[r²SCAN with semicore states] low-density amorphous InGaZnO4 (5.53 g/cm³), O atom (bonded to 2 Ga and 1 Zn at 1.83 to 1.86 Å), melt-quench model no. 8, without defects (remark: such values missed their lab check; a learned potential made the glass): ¹⁷O QCC (C_Q) = 4.87 MHz
[LAK on r²SCAN geometries] amorphous multicomponent oxide with In, Ga and Zn cations in a mole ratio of 2:1:3, O atom (bonded to 1 In, 1 Ga and 2 Zn; 3.34 Å from the defect) at an O vacancy (charge 0; the missing O was bonded to 1 In, 1 Ga and 2 Zn; nearest metals Ga at 1.7 Å, In at 1.9 Å, Zn at 2.0 Å, Zn at 2.6 Å and Ga at 2.8 Å) (remark: such values missed their lab check; a learned potential made the glass; it may ionize in a larger cell; the sign means little, as η is near 1): ¹⁷O QCC (C_Q) = -3.29 MHz
[HSE06 on r²SCAN geometries] amorphous In-Ga-Zn oxide (In:Ga:Zn = 2:1:1), O atom (bonded to 3 In and 1 Zn at 1.89 to 2.19 Å), defect-free, quenched sample 7 (remark: such values missed their lab check; a learned potential made the glass): ¹⁷O QCC (C_Q) = 1.59 MHz
[LAK on r²SCAN geometries] amorphous multicomponent oxide with In, Ga and Zn cations in a mole ratio of 1:1:2, O atom (bonded to 1 Ga and 2 Zn; 2.46 Å from the defect) at interstitial H (charge -1; as H on metal; nearest metals Zn at 1.7 Å, Zn at 1.9 Å, In at 2.2 Å, Zn at 2.7 Å and Ga at 3.5 Å) (remark: such values missed their lab check; a learned potential made the glass; usually not the lowest form at this charge): ¹⁷O QCC (C_Q) = 3.34 MHz
[DFT-r2SCAN] amorphous multicomponent oxide with In, Ga and Zn cations in a mole ratio of 1:3:2, O atom (bonded to 1 In, 1 Ga and 2 Zn at 1.94 to 2.19 Å) (the higher in coupling of 2 such), melt-quench model no. 3, without defects (remark: such values missed their lab check; a learned potential made the glass): ¹⁷O QCC (C_Q) = 2.76 MHz, asymmetry ηQ of the quadrupole coupling tensor = 0.89
[LAK on r²SCAN geometries] a-InGaO (In:Ga = 1:5), O atom (bonded to 2 In and 2 Ga at 1.96 to 2.32 Å), melt-quench model no. 1, without defects (remark: such values missed their lab check; a learned potential made the glass): ¹⁷O QCC (C_Q) = 1.26 MHz
[HSE06 on r²SCAN geometries] amorphous In-Ga-Zn oxide (In:Ga:Zn = 1:2:1), O atom (bonded to 2 In and 1 Ga; 2.96 Å from the defect) at an O vacancy (charge 0; the missing O was bonded to 1 In and 2 Ga; nearest metals In at 1.6 Å, Ga at 1.7 Å, Ga at 2.1 Å, Ga at 3.5 Å and Ga at 3.7 Å) (remark: such values missed their lab check; a learned potential made the glass): ¹⁷O QCC (C_Q) = 5.34 MHz
[HSE06 on r²SCAN geometries] amorphous multicomponent oxide with In, Ga and Zn cations in a mole ratio of 2:1:2, O atom (bonded to 1 In and 3 Zn; 3.77 Å from the defect) at interstitial H (charge +1; as a hydroxyl; nearest metals Zn at 2.4 Å, Zn at 2.5 Å, In at 2.8 Å, Ga at 3.0 Å and In at 3.1 Å) (remark: such values missed their lab check; a learned potential made the glass): ¹⁷O QCC (C_Q) = 2.22 MHz
[HSE06 on r²SCAN geometries] amorphous In-Zn oxide (In:Zn = 1:1), O atom (bonded to 2 In and 2 Zn; 2.81 Å from the defect) at an O vacancy (charge 0; the missing O was bonded to 1 In and 3 Zn; nearest metals In at 1.7 Å, Zn at 1.7 Å, Zn at 1.7 Å, Zn at 2.6 Å and Zn at 3.3 Å) (remark: such values missed their lab check; a learned potential made the glass): ¹⁷O QCC (C_Q) = 4.27 MHz
[HSE06 on r²SCAN geometries] In2O3 (amorphous), O atom (bonded to 4 In at 2.06 to 2.45 Å) (the higher in coupling of 2 such), melt-quench model no. 2, without defects (remark: such values missed their lab check; a learned potential made the glass): ¹⁷O QCC (C_Q) = 3.15 MHz
[DFT-r2SCAN] amorphous multicomponent oxide with In, Ga and Zn cations in a mole ratio of 1:1:4, O atom (bonded to 1 In and 2 Zn; to 2 In and 2 Zn without the defect; 2.49 Å from the defect) at an O vacancy holding one H (charge -1; as H on metal; the missing O was bonded to 1 Ga and 2 Zn; nearest metals Ga at 1.9 Å, Zn at 2.0 Å, Zn at 2.5 Å, Zn at 3.5 Å and Zn at 3.6 Å) (remark: such values missed their lab check; a learned potential made the glass; metals trap two of the electrons, and in HSE06 such forms are almost never as stable as charge +1; includes a lasting rearrangement of the glass): ¹⁷O QCC (C_Q) = 4.61 MHz, asymmetry ηQ of the quadrupole coupling tensor = 0.40
[DFT-r2SCAN] amorphous multicomponent oxide with In, Ga and Zn cations in a mole ratio of 4:2:3, O atom (bonded to 1 In and 3 Zn; 2.89 Å from the defect) at an O vacancy holding two H (charge +2; as one H on metal and a hydroxyl; the missing O was bonded to 3 In and 1 Zn; nearest metals In at 2.0 Å, Zn at 2.1 Å, In at 2.3 Å, In at 2.7 Å and Ga at 3.1 Å) (remark: such values missed their lab check; a learned potential made the glass): ¹⁷O QCC (C_Q) = 2.20 MHz, asymmetry ηQ of the quadrupole coupling tensor = 0.66